According to r2SCAN, Hg substituting for Cd (4-fold site) in Cd₂OS (Pnma, No. 62) (1 in every 16 substituted) has a cell parameter a of 5.791 Å, a cell parameter along the b axis of 3.721 Å, a unit-cell parameter c of 13.98 Å, an average distance from the impurity site to the 2 nearest atoms of 2.262 Å and a per-atom volume change ΔV/V0 of -0.600 %. According to r2SCAN, Rb₂TcCl₂I₄ (C2/m, No. 12) has a cell parameter a of 12.80 Å, a cell parameter along the b axis of 7.993 Å, a unit-cell parameter c of 8.101 Å, a calculated density of 4.338 g/cm^3, an average distance from each atom to its closest neighbor of 2.751 Å and a lattice angle β of the conventional cell of 128.5 deg. According to r2SCAN, Cs₂TaBr₆ (Fm3̄m, No. 225) has a cell parameter a of 10.86 Å. According to PBEsol, Si substituting for C in LiCO₂ (P2₁/c, No. 14) (doped with 25% silicon) (remark: doubtful) has a cell parameter a of 3.742 Å, a cell parameter along the b axis of 4.987 Å, a unit-cell parameter c of 10.08 Å and a per-atom volume change ΔV/V0 of 1.951 %.